With DFT-r2SCAN, we obtain for orthorhombic UNp2O6 (space group Immm) an E(VB) − E(VB−1) in the spin channel of the valence-band maximum of 0.00 eV.
Calculations on YSc2Al3 (space group P4/mmm) with DFT-r2SCAN yield a nearest-neighbour bond length d(Sc–Al) of 2.92 Å and a nearest-neighbour bond length d(Y–Al) of 3.12 Å.
Calculations on TiMn2Rh3 (space group Cmmm) with DFT-r2SCAN yield a calculated VBM–CBM gap of 0.00 eV.
Calculations on triclinic KYHP3O10 (space group P-1) with DFT-r2SCAN yield a mh* (8° from a) of 4.1 mₑ, a mh at 15° to [001] of 8.9 mₑ and a hole effective mass at 8° from the normal to the ac plane of 13 mₑ.
Calculations on monoclinic Rh2BiSb (space group P21/c) with DFT-r2SCAN yield a nearest-neighbour bond length d(Rh–Sb) of 2.66 Å and a nearest-neighbour bond length d(Rh–Bi) of 2.75 Å.
With DFT-r2SCAN, we obtain for orthorhombic MgPd6Ag5 (space group Cmmm) an ε2^inter(3 eV) of 10 and an ε2^inter(5 eV) of 4.6.
With DFT-r2SCAN, we obtain for tetragonal Ti8MnPd3 (space group P4/mmm) a resistivity–mean free path product along the worst axis of 66.4 ×10⁻¹⁶ Ω m².
Calculations on trigonal Sr3Ti2VO8 (space group P-3m1) with r²SCAN+U yield a highest spin moment in any atom-centred sphere of 2.09 Bohr magnetons.
Calculations on monoclinic La2Y3Au2 (space group C2/m) with DFT-r2SCAN yield a C11 of 79.3 GPa, a C12 of 37.1 GPa, a C13 of 41.5 GPa, a C22 of 75.5 GPa, a C23 of 35.3 GPa and a C33 of 74.7 GPa.
Calculations on Ce2ThPu3P6 (space group C2/m) with DFT-r2SCAN yield a magnetization M of 0.00 μB/atom.
Calculations on triclinic RbNTeO3F4 (space group P-1) with DFT-r2SCAN yield a density of states effective mass for electrons of 11 mₑ, a Nc at room temperature of 9.3e+20 cm⁻³, a CB1–CB2 separation of 0.00 eV, a hole effective mass mp* of 14 mₑ, a mh* (DOS) of 11 mₑ and an effective valence band density of states (300 K) of 8.9e+20 cm⁻³.
Calculations on monoclinic Ba2Al2Sb3 (space group C2/m) with r²SCAN+rVV10 yield a density of electronic states at εF of 0.22 per eV per atom.